According to PBEsol on r2SCAN+rVV10 geometries, rutile TiO2 with 1 Al for Ti and 1 P for Ti in 8 formula units (lowest arrangement found, stress-free, space group P1, the ideal rutile cell's axes a ≤ b) (remark: not checked against measurements) has a mean Born effective charge of Al along a of 3.35 e, a mean Born effective charge of Al along b of 3.41 e, a mean Born effective charge of Al along c of 3.95 e, a mean Born effective charge of O along a of -2.38 e, a mean Born effective charge of O along b of -2.49 e and a mean Born effective charge of O along c of -3.03 e.